{"compound": "GaMo2C MAX phase", "space_group": "P63/mmc, no. 194", "system": "Co_{Ga} defect, 1 in every 8 substituted", "method": "HSE06", "remark": "doubtful: it includes the strain energy of another functional's geometry", "substitutional energy [eV]": 0.98}
{"compound": "B1 TaC", "system": "Ir_{Ta} defect, 1 in every 16 substituted", "method": "PET-OMat-S (machine-learned potential)", "substitutional energy [eV]": 4.14}
{"compound": "LiNbO3-type TiZnO3", "space_group": "R3c, no. 161", "system": "Bi_{Ti} defect, 1 in every 8 substituted", "method": "PBEsol", "substitutional energy [eV]": 7.22}
{"compound": "In6PAs2Sb3", "space_group": "P3m1", "system": "N substituting for P, 1 in 4", "method": "HSE06", "remark": "doubtful: it includes the strain energy of another functional's geometry", "substitutional energy [eV]": 2.43}
{"compound": "M-type GdTaO4", "space_group": "C2/c", "system": "Cl substituting for O (4-fold site), 1 in 16", "method": "SevenNet-l3i5 (machine-learned potential)", "substitutional energy [eV]": 4.37}
{"compound": "MoP", "space_group": "P3m1, no. 156", "system": "Sb_{Mo} defect, 1 in every 18 substituted", "method": "PBEsol", "substitutional energy [eV]": 5.25}
{"compound": "HgCd5O6", "space_group": "C2/m, no. 12", "system": "Ga_{Cd} defect (site 2 of 3), 1 in every 15 substituted", "method": "PBEsol", "substitutional energy [eV]": -1.68}
{"compound": "KTaO3", "space_group": "Pm-3m", "system": "Ge substituting for Ta, 1 in 7", "method": "MS0", "remark": "doubtful: it includes the strain energy of another functional's geometry", "substitutional energy [eV]": 6.93}
{"compound": "KSrNb2O6", "space_group": "Cmmm", "system": "C substituting for O (site 1 of 2), 1 in 18", "method": "BEEF-vdW", "remark": "doubtful: it includes the strain energy of another functional's geometry", "substitutional energy [eV]": 6.01}
{"compound": "AlIn5As4Sb2", "space_group": "P1, no. 1", "system": "Sn_{Sb} defect (next to 1 Al and 3 In), 1 in every 4 substituted", "method": "r2SCAN", "substitutional energy [eV]": 0.99}
{"compound": "MoN", "space_group": "P31c", "system": "Zr substituting for Mo (site 1 of 2), 1 in 16", "method": "MS0", "remark": "doubtful: it includes the strain energy of another functional's geometry", "substitutional energy [eV]": -1.98}
{"compound": "Al2CuCo2", "space_group": "R-3m, no. 166", "system": "Ga_{Co} defect, 1 in every 14 substituted", "method": "SOGGA", "remark": "doubtful: it includes the strain energy of another functional's geometry", "substitutional energy [eV]": -0.73}
{"compound": "Ba3SSe2", "space_group": "P-3m1", "system": "Br substituting for S, 1 in 4", "method": "PET-OMat-S (machine-learned potential)", "substitutional energy [eV]": 0.31}
{"compound": "Ni9Hf2Mg", "space_group": "C2/m, no. 12", "system": "Fe_{Ni} defect (site 2 of 3), 1 in every 27 substituted", "method": "MACE-MPA-0 (machine-learned potential)", "substitutional energy [eV]": 0.18}
{"compound": "Cu4PdSr2Sb3", "space_group": "C222, no. 21", "system": "As_{Sb} defect (4-fold site), 1 in every 9 substituted", "method": "PET-OMat-S (machine-learned potential)", "substitutional energy [eV]": 0.07}
{"compound": "Cd5S2Se2Te", "space_group": "Cm", "system": "Sb substituting for Te, 1 in 4", "method": "HSE06", "substitutional energy [eV]": 1.99}